Calculated properties

Calculations on Sr4CrTaO8 in Cmmm (T/K = 300) with r2SCAN+U yield a phonon thermal conductivity in the a direction inside one 100 nm grain of 3.5 W/m·K, a lattice thermal conductivity along the b axis within a single 100 nm grain of 2.6 W/m·K and a lattice thermal conductivity κ_L of an individual 100 nm crystallite along the c axis of 3.3 W/m·K.